[r2SCAN meta-GGA] in-plane diffusion of S in the Σ = 7 (321)[-111] symmetric tilt grain boundary of Rh (fcc) (remark: this method missed its lab check): E_seg relative to the most stable bulk Rh site (negative = bound) = -1.55 eV
[DFT (PBEsol)] B diffusion along the coherent interface of Rh(111) with Ru(0001), 1:1 surface unit cells, twist angle 0°, in-plane strain in Ru of -0.6% and -0.6% (remark: the same calculation in r2SCAN missed its lab check; an idealized interface): E_seg relative to the most stable bulk Rh site (negative = bound) = -0.07 eV
[r2SCAN meta-GGA] in-plane S diffusion at the Rh(111)/TiN(111) coincidence interface (N-terminated TiN), surface cell ratio 16:13, misorientation 13.9°, ε1 = -0.4% and ε2 = -0.4% in TiN (remark: this method missed its lab check; an idealized interface): E_seg relative to the most stable bulk Rh site (negative = bound) = -1.29 eV
[RPBE] yttrium interfacial diffusion at the coincidence-lattice interface of Rh(111) against Al-terminated Al2O3(0001) in its α phase, surface cell ratio 3:1, misorientation 30°, ε1 = -2.2% and ε2 = -2.2% in Al2O3 (remark: the same calculation in r2SCAN missed its lab check; an idealized interface; the cell's two interfaces act on each other across the thin layer): E_seg relative to the most stable bulk Rh site (negative = bound) = -2.05 eV